Simulation summary

Calculations on monoclinic InPd6Pt (C2/m) with r²SCAN yield a 450 nm reflectance of 61 %, a 550 nm reflectance of 65 %, a 633 nm reflectance of 69 % and a 650 nm reflectance of 70 %.
With r2SCAN+U, we obtain for quadruple perovskite SmCu3Mn4O12 (Im-3) a 450 nm reflectance of 28 %, a 550 nm reflectance of 22 %, a 633 nm reflectance of 22 % and a 650 nm reflectance of 23 %.